DFT results

* RbKAgAs (Ama2, no. 40): DD-RSH-CAM with spin-orbit coupling theoretical DD-RSH-CAM minimum direct gap minus fundamental gap 0.07 eV
* Au3Sb (Pm-3m): r²SCAN ρ 15.21 g/cc, cohesive energy 3.08 eV per atom, DOS at the Fermi level 0.308 per eV per atom
* Rb₂KOsO₄ (I4/mmm, no. 139): r²SCAN ρ 4.99 g/cc, cohesive energy 4.24 eV per atom
* Na3Cd2IrO6 (C2/m): r²SCAN E_form -1.38 eV per atom